{"compound": "Ag4NiCo", "space_group": "P4/mmm", "method": "EAM (force field)", "volume [Å³ per atom]": 15.3}
{"compound": "Ba2BiO6", "space_group": "Fm-3m", "method": "MACE-MPA-0 (machine-learned potential)", "remark": "without LO-TO splitting", "highest zone-center phonon frequency [cm⁻¹]": 504}
{"compound": "scandium monosilicide", "space_group": "Pnma", "system": "lattice fixed to that of TiSi", "method": "DFT (PBEsol)", "electron-phonon coupling constant λ": 0.246, "electrons' mean free path at 300 K [nm]": 9.136}
{"compound": "Cu3Rh2", "space_group": "I4/mmm", "method": "PET-OMat-S (machine-learned potential)", "lowest optical phonon at the zone centre (negative if imaginary) [cm⁻¹]": 92.57}
{"compound": "Y2MgSiO6", "space_group": "R-3", "method": "BEEF-vdW", "mean electron effective mass [electron masses]": 1.51}
{"compound": "CuBa2O2F", "space_group": "R-3m", "method": "vdW-DF-cx", "theoretical band gap [eV]": 2.30}
{"compound": "Sn8Cu2AgIn", "space_group": "I4/mmm", "method": "DFT (r2SCAN)", "density [g/cm³]": 7.169, "mean distance to the nearest neighbour [Å]": 2.837, "lattice constant a [Å]": 6.536, "lattice constant c [Å]": 14.09, "mean distance from the Ag site to its 8 nearest neighbours [Å]": 2.973}
{"compound": "vanadium dichloride", "space_group": "C2/m", "system": "[010], [001] shear strain component = +4.5%", "method": "PET-OMat-S+D3(BJ) (machine-learned potential)", "remark": "doubtful: it relaxed to a cell whose proportions differ from the given one's by over 8%", "highest zone-centre vibration of the computed cell [cm⁻¹]": 291.0, "energy relative to the unstrained cell [meV/atom]": 0.958, "shear stress [GPa]": 0.349}
{"compound": "HgTl2SiSe4", "space_group": "I-42m", "system": "[110], [001] shear strain component = +3.6%", "method": "DFT (PBEsol)", "lowest optical phonon at the zone centre (negative if imaginary) [cm⁻¹]": 23.96}
{"compound": "Zn6CdS7", "space_group": "R3m", "method": "DFT (PBEsol)", "volume [Å³ per atom]": 19.9}
{"compound": "Mo2TiNbSi4", "space_group": "Pm", "method": "DFT (PBEsol)", "resistivity at 300 K [μΩ cm]": 78.5}
{"compound": "Ag2PbS2", "space_group": "P-3m1", "method": "revTPSS", "theoretical smallest direct gap [eV]": 0.396}
{"compound": "Si4GeSn3", "space_group": "P2", "system": "+2.4% uniaxial strain along [001]", "method": "GFN1-xTB (tight binding)", "remark": "without LO-TO splitting", "highest zone-center phonon frequency [cm⁻¹]": 447}
{"compound": "SnZnNa2Cl6", "space_group": "R3", "method": "DFT (PBEsol)", "remark": "without LO-TO splitting", "highest zone-center phonon frequency [cm⁻¹]": 256}
{"compound": "HfS2", "space_group": "R-3m", "method": "r2SCAN+D3(BJ)", "remark": "doubtful: two programs disagree under rVV10", "lattice thermal conductivity along the c axis at 300 K [W/(m K)]": 2.650}
{"compound": "TaNb2VN4", "space_group": "P3m1", "method": "AM05", "theoretical band gap [eV]": 0.00}